SrBiCuS3 (Pnma, #62)
functional: DFT (r2SCAN)
m_h* along b: 1.0 m₀
hole effective mass along a: 2.2 m₀
hole effective mass along c: 4.1 m₀

Li2P2S6 (C2/m)
functional: DFT (r2SCAN)
hole effective mass m_h* at 9° from the (001) normal: 0.70 m₀
m_h* along b: 1.6 m₀
hole mass 9° off the a-axis: 2.4 m₀

Tl2CaMgBr6 (R-3, #148)
functional: r2SCAN+rVV10
ab-plane hole mass: 2.5 m₀
hole effective mass along c: 3.1 m₀

Na3YNp2Se6 (C2/m, #12)
functional: r2SCAN+rVV10
hole mass 12° off the a-axis: 0.62 m₀
hole effective mass m_h* at 12° from the (001) normal: 2.4 m₀
m_h* along b: 3.1 m₀

Ba3ZnOs2O9 (P6_3/mmc, #194)
functional: DFT (r2SCAN)
ab-plane hole mass: 3.9 m₀
hole effective mass along c: 24 m₀

Ba2Y3Si2O8F5 (Pba2, #32)
functional: DFT (r2SCAN)
m_h* along b: 4.0 m₀
hole effective mass along a: 7.0 m₀

CsAlSiO4 (Pna2_1, #33)
functional: DFT (r2SCAN)
m_h* along b: 2.9 m₀
hole effective mass along c: 3.3 m₀
hole effective mass along a: 3.9 m₀

TlGaOS (Pca2_1, #29)
functional: r2SCAN+rVV10
hole effective mass along c: 0.41 m₀
hole effective mass along a: 1.1 m₀
m_h* along b: 32 m₀

Tl3PbMn2Cl9 (P-3m1, #164)
functional: r2SCAN+U+rVV10
ab-plane hole mass: 2.2 m₀
hole effective mass along c: 4.7 m₀

HgNpSnBr6 (P312, #149)
functional: r2SCAN+rVV10
ab-plane hole mass: 1.2 m₀
hole effective mass along c: 1.3 m₀

K2Ca2Ge2O7 (P-31m)
functional: DFT (r2SCAN)
ab-plane hole mass: 6.1 m₀
hole effective mass along c: 2.3 m₀

Rb4La3YS8 (R-3m, #166)
functional: r2SCAN+rVV10
ab-plane hole mass: 1.0 m₀
hole effective mass along c: 4.2 m₀

CuC3H6S3I (P-1, #2)
functional: r2SCAN+rVV10
hole effective mass along a: 0.98 m₀
hole effective mass m_h* at 7° from the (001) normal: 26 m₀

RbNb2PS10 (Pc, #7)
functional: DFT (r2SCAN)
hole mass 10° off the a-axis: 1.6 m₀
hole effective mass m_h* at 10° from the (001) normal: 2.8 m₀
m_h* along b: 24 m₀

hexagonal Y(OH)3 (P63/m)
functional: DFT (r2SCAN)
ab-plane hole mass: 2.3 m₀
hole effective mass along c: 0.71 m₀

GeAsTe3 (P-31m, #162)
functional: r2SCAN+rVV10
ab-plane hole mass: 0.42 m₀
hole effective mass along c: 0.57 m₀